r2SCAN + transition-state theory with a kT/h prefactor run on a regular O atom near the interface of HfO2 on Si(001), 0.3 Å into the amorphous HfO2 from interface 1, the upper (001) face of Si against HfO2, total charge +1, reaction: H in a bond of the channel → H on the interface's O (remark: one path at one site in one model; more than one step, with one saddle converged; not checked against measurements) finished: log10 of the zero-point-corrected forward rate per second (at 125 °C) = -9.4, log10 of the zero-point-corrected forward rate per second (at 400 °C) = 0.0, log10 of the zero-point-corrected reverse rate per second (at 125 °C) = 1.1, log10 of the zero-point-corrected reverse rate per second (at 400 °C) = 6.2
r2SCAN + transition-state theory with a kT/h prefactor run on an N dangling bond (backed by two Ga and one Al) near the interface of Si3N4 on the polar faces of Al0.25Ga0.75N, 0.8 Å into the Al0.25Ga0.75N from interface 2, the N face, (000-1), of Al0.25Ga0.75N against Si3N4, total charge 0, reaction: N-H + H′2 → N-H′ + HH′ (remark: one path at one site in one model; more than one step, with one saddle converged; not checked against measurements) finished: log10 of the zero-point-corrected forward rate per second (at 125 °C) = -7.6, log10 of the zero-point-corrected forward rate per second (at 400 °C) = 1.0, log10 of the zero-point-corrected reverse rate per second (at 125 °C) = -7.6, log10 of the zero-point-corrected reverse rate per second (at 400 °C) = 1.0
HISS + transition-state theory with a kT/h prefactor run on N vacancy near the pseudomorphic Al0.25Ga0.75N/GaN(0001) interface, 6.0 Å into the Al0.25Ga0.75N from interface 1, the Ga face, (0001), of GaN against Al0.25Ga0.75N, total charge +2, reaction: H in the N vacancy → the vacancy + H on a nearby anion (remark: one path at one site in one model; not checked against measurements) finished: log10 of the zero-point-corrected forward rate per second (at 125 °C) = -19.0, log10 of the zero-point-corrected forward rate per second (at 400 °C) = -5.8, log10 of the zero-point-corrected reverse rate per second (at 125 °C) = 2.6, log10 of the zero-point-corrected reverse rate per second (at 400 °C) = 7.0
RPBE + transition-state theory with a kT/h prefactor run on an O vacancy near the interface of SiO2 on the polar faces of 4H-SiC, 5.6 Å into the amorphous SiO2 from interface 2, the C face, (000-1), of 4H-SiC against SiO2, total charge 0, reaction: Si-Si + H2O → Si-OH + H-Si (remark: one path at one site in one model; an end point may not be fully relaxed; not checked against measurements) finished: log10 of the zero-point-corrected forward rate per second (at 125 °C) = -13.5, log10 of the zero-point-corrected forward rate per second (at 400 °C) = -2.5, log10 of the zero-point-corrected reverse rate per second (at 125 °C) = -24.4, log10 of the zero-point-corrected reverse rate per second (at 400 °C) = -8.9
RPBE + transition-state theory with a kT/h prefactor run on SiO2/Si0.5Ge0.5(001) strained to Si, Si dangling bond (backed by two Si and one Ge, a model of the Pb1 centre) near the interface, 1.0 Å into the Si0.5Ge0.5 from interface 1, total charge 0, reaction: Si-H → bare Si + H on a nearby anion (remark: one path at one site in one model; the same calculation in HSE06 missed its lab check) finished: log10 of the zero-point-corrected forward rate per second (at 125 °C) = -18.4, log10 of the zero-point-corrected forward rate per second (at 400 °C) = -5.4, log10 of the zero-point-corrected reverse rate per second (at 125 °C) = 10.4, log10 of the zero-point-corrected reverse rate per second (at 400 °C) = 11.7
r2SCAN+rVV10 + transition-state theory with a kT/h prefactor run on intact Si-O bond near the interface of m-HfO2(001) on amorphous SiO2, 0.6 Å into the amorphous SiO2 from interface 1, total charge 0, reaction: Si-O + a free H atom → Si• + H-O (remark: one path at one site in one model; the bonds that change differ from those named; not checked against measurements) finished: log10 of the zero-point-corrected forward rate per second (at 125 °C) = 6.2, log10 of the zero-point-corrected forward rate per second (at 400 °C) = 9.2, log10 of the zero-point-corrected reverse rate per second (at 125 °C) = 10.3, log10 of the zero-point-corrected reverse rate per second (at 400 °C) = 11.6
r2SCAN+rVV10 + transition-state theory with a kT/h prefactor run on a Ga dangling bond (backed by three N) near the interface of Al2O3 on Al0.25Ga0.75N(0001), 0.9 Å into the Al0.25Ga0.75N from interface 1, the Ga face, (0001), of Al0.25Ga0.75N against Al2O3, total charge 0, reaction: Ga-H + NH3 → Ga-NH2 + H2 (remark: one path at one site in one model; an end point may not be fully relaxed; not checked against measurements) finished: log10 of the zero-point-corrected forward rate per second (at 125 °C) = 5.7, log10 of the zero-point-corrected forward rate per second (at 400 °C) = 8.8, log10 of the zero-point-corrected reverse rate per second (at 125 °C) = 4.3, log10 of the zero-point-corrected reverse rate per second (at 400 °C) = 8.1
r2SCAN+rVV10 + transition-state theory with a kT/h prefactor run on Ga dangling bond back-bonded to three As atoms near the Al2O3/In0.5Ga0.5As(110) interface, 1.2 Å into the In0.5Ga0.5As from interface 1, the upper (110) face of In0.5Ga0.5As against Al2O3, total charge 0, reaction: Ga• + NH3 → Ga-NH2 + H (remark: one path at one site in one model; the released atom ends up bonded, not free; not checked against measurements) finished: log10 of the zero-point-corrected forward rate per second (at 125 °C) = 2.3, log10 of the zero-point-corrected forward rate per second (at 400 °C) = 6.8
HSE06 + transition-state theory with a kT/h prefactor run on an O vacancy near the interface of amorphous Al2O3 on ZnO(11-20), 5.3 Å into the amorphous Al2O3 from interface 1, total charge +2, reaction: H in the O vacancy + H on a nearby anion → the vacancy + H2 (remark: one path at one site in one model; the reactants have a lower arrangement; not checked against measurements) finished: log10 of the zero-point-corrected forward rate per second (at 125 °C) = 10.8, log10 of the zero-point-corrected forward rate per second (at 400 °C) = 11.9
RPBE + transition-state theory with a kT/h prefactor run on Ga DB backed by three N atoms near the interface of SiO2 with the polar faces of Al0.25Ga0.75N, 0.6 Å into the Al0.25Ga0.75N from interface 1, the metal face, (0001), of Al0.25Ga0.75N against SiO2, total charge 0, reaction: Ga-H → bare Ga + H on a nearby anion (remark: one path at one site in one model; no saddle lies above both ends; not checked against measurements) finished: log10 of the zero-point-corrected forward rate per second (at 125 °C) = -10.8, log10 of the zero-point-corrected forward rate per second (at 400 °C) = -0.9
r2SCAN + transition-state theory with a kT/h prefactor run on Si(001) surface covered with SiO2, Si dangling bond (backed by three Si, a centre of the Pb family) near the interface, 0.9 Å into the Si from interface 1, total charge 0, reaction: Si-H + H2O → Si-OH + H2 (remark: one path at one site in one model; the reactants have a lower arrangement; not checked against measurements) finished: log10 of the zero-point-corrected forward rate per second (at 125 °C) = -1.6, log10 of the zero-point-corrected forward rate per second (at 400 °C) = 4.5
HSE06+D3(BJ) + transition-state theory with a kT/h prefactor run on an O vacancy near the interface of amorphous HfO2 on monolayer MoS2, 3.1 Å into the amorphous HfO2 from interface 1, total charge +2, reaction: among the atoms of H in the O vacancy + H on a nearby anion, a step that breaks O-H and forms Hf-H, O-H and O-H (remark: one path at one site in one model; a more direct path may be much lower; not checked against measurements) finished: log10 of the zero-point-corrected forward rate per second (at 125 °C) = -7.8, log10 of the zero-point-corrected forward rate per second (at 400 °C) = 0.9, log10 of the zero-point-corrected reverse rate per second (at 125 °C) = -4.5, log10 of the zero-point-corrected reverse rate per second (at 400 °C) = 2.8
r2SCAN+rVV10 + transition-state theory with a kT/h prefactor run on a regular O atom near the interface of amorphous Al2O3 on SnO(001), 2.7 Å into the amorphous Al2O3 from interface 1, total charge +1, reaction: O-H → H on another O, sought towards the channel's middle (remark: one path at one site in one model; not checked against measurements) finished: log10 of the zero-point-corrected forward rate per second (at 125 °C) = 5.4, log10 of the zero-point-corrected forward rate per second (at 400 °C) = 8.7, log10 of the zero-point-corrected reverse rate per second (at 125 °C) = -12.5, log10 of the zero-point-corrected reverse rate per second (at 400 °C) = -1.9